First-principles data

| compound | symmetry | method | cell volume per atom [Å³/atom] |
|---|---|---|---|
| RbAuF6 | R-3 | SevenNet-0 (machine-learned potential) | 17.8 |